DFT results

We ran DFT (r2SCAN) on orthorhombic Ag3Sn (space group Imm2, orthorhombic) and found that its ⟨q_Bader⟩(Ag) is -0.08 e and its ⟨q_Bader⟩(Sn) is 0.24 e.
When orthorhombic MnNi3Al4 (space group Pmmm, orthorhombic) is calculated with DFT (r2SCAN), the ⟨q_Bader⟩(Mn) is -1.16 e, the ⟨q_Bader⟩(Ni) is -1.80 e and the ⟨q_Bader⟩(Al) is 1.64 e.
We ran DFT (r2SCAN) on orthorhombic RaFeN3 (space group Cmcm, orthorhombic) and found that its ⟨q_Bader⟩(Ra) is 1.54 e, its ⟨q_Bader⟩(Fe) is 1.26 e and its ⟨q_Bader⟩(N) is -0.94 e.
When tetragonal LiRhGa5 (space group P4/mmm, tetragonal) is calculated with DFT (r2SCAN), the ⟨q_Bader⟩(Li) is 0.87 e, the ⟨q_Bader⟩(Rh) is -1.06 e and the ⟨q_Bader⟩(Ga) is 0.04 e.
We ran DFT (r2SCAN) on hexagonal Ta2V2AuC3 (space group P6_3/mmc, hexagonal) and found that its ⟨q_Bader⟩(Ta) is 1.95 e, its ⟨q_Bader⟩(V) is 1.37 e, its ⟨q_Bader⟩(Au) is -0.88 e and its ⟨q_Bader⟩(C) is -1.92 e.
We ran DFT (r2SCAN) on hexagonal Ni5CuSi3 (space group P6_3/mcm, hexagonal) and found that its ⟨q_Bader⟩(Ni) is -0.33 e, its ⟨q_Bader⟩(Cu) is 0.11 e and its ⟨q_Bader⟩(Si) is 0.51 e.
We ran DFT (r2SCAN) on cubic CaCu4Ge (space group F-43m, cubic) and found that its ⟨q_Bader⟩(Ca) is 1.32 e, its ⟨q_Bader⟩(Cu) is -0.20 e and its ⟨q_Bader⟩(Ge) is -0.51 e.
We ran DFT (r2SCAN) on monoclinic Pd8TeSe2 (space group C2/m, monoclinic) and found that its ⟨q_Bader⟩(Pd) is -0.01 e, its ⟨q_Bader⟩(Te) is 0.31 e and its ⟨q_Bader⟩(Se) is -0.12 e.
When tetragonal ScAu4Zn3 (space group P4/mmm, tetragonal) is calculated with DFT (r2SCAN), the ⟨q_Bader⟩(Sc) is 1.69 e, the ⟨q_Bader⟩(Au) is -0.83 e and the ⟨q_Bader⟩(Zn) is 0.55 e.
When Ti2Ni2InBi (space group I-42d) is calculated with DFT (r2SCAN), the ⟨q_Bader⟩(Ti) is 1.36 e, the ⟨q_Bader⟩(Ni) is -1.07 e, the ⟨q_Bader⟩(In) is -0.15 e and the ⟨q_Bader⟩(Bi) is -0.43 e.
We ran DFT (r2SCAN) on Mg4ZrZn5 (space group P4/mmm) and found that its ⟨q_Bader⟩(Mg) is 1.54 e, its ⟨q_Bader⟩(Zr) is 1.04 e and its ⟨q_Bader⟩(Zn) is -1.44 e.
When CaTiO(PO4) (space group C2/c) is calculated with r2SCAN+U, the ⟨q_Bader⟩(Ca) is 1.66 e, the ⟨q_Bader⟩(Ti) is 2.08 e, the ⟨q_Bader⟩(P) is 3.87 e and the ⟨q_Bader⟩(O) is -1.52 e.
When tetragonal Sr2ScAg3Sn4 (space group P-4m2, tetragonal) is calculated with DFT (r2SCAN), the ⟨q_Bader⟩(Sr) is 1.42 e, the ⟨q_Bader⟩(Sc) is 1.49 e, the ⟨q_Bader⟩(Ag) is -0.61 e and the ⟨q_Bader⟩(Sn) is -0.63 e.
When LaPdZn2In (space group Imm2) is calculated with DFT (r2SCAN), the ⟨q_Bader⟩(La) is 1.57 e, the ⟨q_Bader⟩(Pd) is -1.09 e, the ⟨q_Bader⟩(Zn) is -0.24 e and the ⟨q_Bader⟩(In) is 0.00 e.
We ran DFT (r2SCAN) on orthorhombic La2Fe2In (space group Immm, orthorhombic) and found that its ⟨q_Bader⟩(La) is 1.16 e, its ⟨q_Bader⟩(Fe) is -0.68 e and its ⟨q_Bader⟩(In) is -0.96 e.
We ran DFT (r2SCAN) on Y12Zn6Sn (space group Im-3) and found that its ⟨q_Bader⟩(Y) is 1.19 e, its ⟨q_Bader⟩(Zn) is -1.79 e and its ⟨q_Bader⟩(Sn) is -2.55 e.